optB88-vdW//rev-vdW-DF2 predicts that the reaction CCH2CH2CCCH2CHC* → CCH2CH2C* + CCH2CHC* on Ir(211) (remark: not checked against measurements) has a reaction energy (each species adsorbed separately) of -0.28 eV.
RPBE//rev-vdW-DF2 gives the reaction CHC(O)O* + O* → CC(O)O* + OH* on the Mo(110) surface (remark: not checked against measurements) a reaction energy (each species adsorbed separately) of 1.11 eV.
RPBE//rev-vdW-DF2 predicts that the reaction cyclo[C(CH2CH3)CH2CH2CHCH]* → EtCpH* + H* on Ru(10-11) (EtCpH: 1-ethylcyclopentadiene) (remark: not checked against measurements) has a reaction energy (each species adsorbed separately) of -0.27 eV.
r2SCAN+rVV10//rev-vdW-DF2 predicts that the reaction SiCl* + H* → HCl* + Si* on Co/Si-terminated CoSi(100) precovered with 16.2 Si per nm² (1.17 nm² cell) (remark: not checked against measurements; the surface itself rearranges; the layer rearranges into a lower form than its reference; an adsorbed state may be short-lived; the layer is metastable; the slab's lower magnetic state isn't used) has a reaction energy (each species adsorbed separately) of 1.73 eV.
ωB97M-V//r2SCAN+rVV10 predicts that the reaction O-H* + TiCl4 → O-TiCl3* + HCl on amorphous HfO₂ with 6.7 OH/nm² (1.19 nm² cell) (remark: not checked against measurements; one patch of a glass that a learned potential made) has a reaction energy (from the separated reactants to the adsorbed products) of -1.89 eV, a reaction energy (from the separated reactants to the separated products) of -1.66 eV and a desorption energy of the gaseous product of 0.24 eV.
r2SCAN+rVV10 predicts that the reaction C6H13S* → C6H12 + SH* at a full inhibitor layer of hexanethiol (bound by HexSH → C6H13S* + ½ H2; 6.1 per nm²) on clean Cu(111) surface (1.48 nm² cell) (remark: this method missed its lab check on layers' densities and losses) has a reaction energy (to the separated products) of 1.81 eV.
r2SCAN+rVV10 gives the reaction O-[C5H13O2Si]* + Hf(OtBu)4 → O-Hf(OtBu)3* + [C5H13O2Si]OtBu (Hf(OtBu)4 = tetrakis(tert-butoxo)hafnium) at a full inhibitor layer of trimethoxy(propyl)silane (bound by Si(nPr)(OMe)3 + H* → SiC5H13O2* + CH4O; 2.8 per nm²), less one molecule per cell, on amorphous SiO₂ with 4.1 OH/nm² (1.45 nm² cell) (remark: not checked against measurements; one patch of a glass that a learned potential made; the separated products may be too high; the slab has a lower form) a reaction energy (from the separated reactants to the separated products) of -0.48 eV.
r2SCAN+rVV10//rev-vdW-DF2 predicts that the reaction SiH2F* → SiHF* + H* on W(110) (remark: not checked against measurements) has a reaction energy (each species adsorbed separately) of -0.45 eV.
optB88-vdW//r2SCAN+rVV10 predicts that the reaction [C4H9S]* + HfCl4 → Cl* + [C4H9S]HfCl3 at a full inhibitor layer of butanethiol (bound by BuSH → C4H9S* + H*; 5.1 per nm²) on bare C54-phase TiSi₂(001) (1.57 nm² cell) (remark: not checked against measurements; other bonds change too; the slab has a lower form) has a reaction energy (from the separated reactants to the adsorbed products) of 0.32 eV and a reaction energy (from the separated reactants to the separated products) of 1.17 eV.
rev-vdW-DF2 gives the elementary step CH₂N* + * → CH₂* + N* on Rh(111) (remark: not checked against measurements) a reaction energy (each species adsorbed separately) of 0.00 eV.